DFT results

## SiO2(101) (α-cristobalite, 4.9 single silanols/nm²), gain peak (mostly the O-H stretch of weakly hydrogen-bonded OH bonded to Si) in the infrared difference spectrum (after less before, reacting groups only, field normal to the surface, 20 cm-1 line width) of the step O-H* + HfCl4 → O-HfCl3* + HCl, 1.6 nm² supercell
r2SCAN+rVV10 results
remark: such values missed their lab check in r2SCAN+rVV10; the product may have lower forms
ω_harm: 3777 cm⁻¹

## Ti diffusion along the Σ17 (530)[001] symmetric tilt grain boundary in bcc Mo
r²SCAN results
remark: this method missed its lab check; may depend on the cell's width
activation energy in the easiest direction minus the bulk value: -1.83 eV
minimum Qgb plus segregation energy, relative to lattice diffusion: -1.75 eV

## GaN, manganese on the gallium site (Mn_Ga), charge +1, spin 3/2, about Cs symmetry, nucleus: Ga with 4 N at 1.93 to 2.00 Å, 3.16 Å from the atom with the most spin, mean of 2 alike
HSE results
remark: the isotropic part lacks core polarization
principal value of A(⁶⁹Ga) closest to zero: 12.8 MHz
⁶⁹Ga A-tensor eigenvalue of intermediate magnitude: 13.2 MHz
⁶⁹Ga A-tensor eigenvalue of largest magnitude: 15.2 MHz

## amorphous indium-zinc oxide (2:1 In:Zn), O atom (neighbours Zn at 1.93 Å (which has 4 O), Zn at 2.02 Å (4 O), Zn at 2.06 Å (4 O), In at 2.14 Å (5 O)), sample 8, generated by quenching, no defect introduced
r2SCAN ΔSCF results
remark: not checked against measurements; a learned potential made the glass
O 1s core-level shift (CLS) from the mean O binding energy in the pristine film: 0.45 eV

## gas-phase silylation Ni(tmeda)Cl2 + SiH2Cl2 → Ni(SiHCl2)(tmeda)Cl + HCl, tmeda: tetramethylethylenediamine
ωB97M-V//ωB97X-D3(BJ) results
remark: not checked against measurements
reaction enthalpy ΔHr (298 K): 100.1 kJ/mol
ΔG_rxn (100 °C, 1 bar): 118.9 kJ/mol
ΔG_rxn (200 °C, 1 bar): 124.2 kJ/mol
ΔG_rxn (300 °C, 1 bar): 129.4 kJ/mol
ΔG_rxn (400 °C, 1 bar): 134.6 kJ/mol

## reaction Al(N(CH3)2)2(dmap)* → Al(N(CH3)2)2* + dmap* on Al-terminated Ni2Al3(10-11), dmap: 1-dimethylamino-2-propoxide
harmonic transition-state theory on rev-vdW-DF2 results
remark: this method missed its lab check on barriers; the barrier may be too low, as DFT didn't follow the whole path
log₁₀ of the forward rate constant kf (s⁻¹) at 200 °C: 7.1
log₁₀ of the forward rate constant kf (s⁻¹) at 300 °C: 8.2
log₁₀ of the forward rate constant kf (s⁻¹) at 400 °C: 8.9
common logarithm of the rate constant of the back reaction in s⁻¹ per site, at 300 °C and unit coverages: 7.1
log10 of the probability of reaction per surface impingement from the gas at 300 °C: 0.0

## a-In-Zn-O (In:Zn = 5:1) containing an O_i defect, at a site where it rests at charge 0 as a peroxide ion, with O bonded to Zn at 1.98 Å, Zn at 2.05 Å, In at 2.22 Å, and O bonded to Zn at 2.01 Å, In at 2.42 Å, In at 2.44 Å, Fermi level at the conduction band minimum, against ½O2
DD-PBE0 results
remark: a learned potential made the glass; not checked against measurements, and a related check on crystals missed; one site in one model; includes a lasting rearrangement of the glass
E_f (q = -2): -0.86 eV

## Ti5Si3 [P63/mcm], interstitial C, most stable site, C next to 6 Ti, C taken from diamond
r²SCAN results
remark: not checked against measurements
energy of solution ΔE_sol (ZPE not included): -2.02 eV

## antipolar orthorhombic (Pbca) HfO2 with Y on 12.5% of the cation sites, Ti on 6.25% of the cation sites and compensating vacancies on 3.12% of the O sites, stress-free, one quasi-random Hf26Y4Ti2O62 cell
LDA results
remark: not checked against measurements; the polar phase is strongly distorted
energy above the polar orthorhombic phase (Pca2_1): -5.3 meV per formula unit

## the first transition state in the aqueous oxidation of the Si-C bond of Si(OSiH3)(OH)2-CH3 (a cluster model of a low-k organosilicate) by H2SO5, 3 further explicit waters, etchant at 1 mol/L, its parts already together, multistep oxidation; at this point: Si-O forms and H transfer
B3LYP-D4/C-PCM results
Si–C_LG distance (LG: leaving group): 1.857 Å
unsigned wavenumber of the imaginary mode: 443 cm⁻¹
forming Si–O bond distance: 2.027 Å
angle between the forming bond and the leaving-group bond: 85 degrees

## polar Pca2₁ phase of HfO2 with 3.12 cat.% Mg and 6.25 cat.% Nb, σ = 0, Hf29Nb2MgO64 SQS (one configuration), lowest path found for P reversal of 32 f.u., no constraint on the path
HSE06 on r2SCAN+rVV10 geometries results
remark: not checked against measurements
polarization reversal barrier: 64.3 meV per formula unit

## [TaO(C2H4NO2)2(OH)2]⁻ in aqueous solution, pentagonal bipyramidal, singlet, ligand bound by 2 amine N and 2 carboxyl O; ligand, in any protonation state: glycinate
B3LYP-D4/C-PCM with no outer waters results
distance from the most positive H to its bonded O atom: 0.968 Å
vibrational zero-point energy: 446.0 kJ/mol
CN(Ta): 7